First-principles data

disilver sulfide (Ag$_{2}$S) [Cmcm, #63] was studied in r2SCAN, where its band center of the strongest IR absorption equals 250 cm⁻¹, its integrated molar absorption coefficient of the strongest IR band equals 128 km/mol, its infrared intensity sum equals 350 km/mol and its highest polar LO phonon frequency equals 302 cm⁻¹.